DFT results

1. Al (Fm-3m), cleavage through a sheet of Hf on Al sites in the (111) plane, 3.63 Hf per nm² or 1 per 4 primitive cells of the plane, neutral cell, cut between atomic planes 2.30 Å apart: RPBE on rescaled r2SCAN geometries (remark: not checked against measurements) rigid ΔW_sep per Hf atom (doped minus pure crystal) 0.44 eV, rigid-block cohesive strength estimated at the separation of maximum traction in r2SCAN 12.4 GPa, estimated change in peak cohesive stress (σ_max − σ_max,pure)/σ_max,pure at the r2SCAN peak-traction opening 14.6 %